We ran LAK ΔSCF on r2SCAN geometries on an In atom (neighbours O at 2.10, 2.13, 2.15, 2.17, 2.27 and 2.62 Å; nearest metal Zn at 2.76 Å) in amorphous indium zinc oxide with an atomic In:Zn ratio of 2:1 (melt-quench model no. 1, without defects) (remark: not checked against measurements; a learned potential made the glass) and found that its EB(In 3d) − ⟨EB(In 3d, defect-free film)⟩ is -0.06 eV.
When a complex of a vacancy on the Ga sublattice and B on the Ga site in α-GaN (spin state with total moment 2 μB for defect charge +1 and 3 μB for defect charge 0) is calculated with hybrid DFT (HSE06) (remark: the same atoms are lower as another defect; may be a broken-symmetry spin state; the spin is unsure; such barriers missed their lab check, and real ones can be far lower), the Marcus barrier for conduction-band electron capture by the +1 charge state is 2.17 eV and the Marcus activation energy for hole capture by the defect in charge state 0 is 0.05 eV.
When the gas-phase reaction SeBr → Se + Br is calculated with r2SCAN-D4//PBE0-D3(BJ), the bond-breaking enthalpy at 298 K is 239.5 kJ mol⁻¹.
When Y-doped wurtzite AlN with Y on 33.3% of cation sites (stress-free, single Al32Y16N48 special quasirandom structure, collective polarization reversal through the hexagonal-BN-like intermediate) is calculated with DFT-PBEsol, the spontaneous polarisation along c, taken as half the switched charge is 104.2 μC/cm2.